Simulation summary

Q: What does r2SCAN with independent particles and G0W0's gap, at 193 nm give for Lu3Al5O12 in Ia-3d (gap: G0W0, wavelength: 193, thickness: 500)?
A: The refractive index at 193 nm (for photon energies below the direct gap) is 1.92 and the Δn at 193 nm (for hν < direct Eg) is 0.000.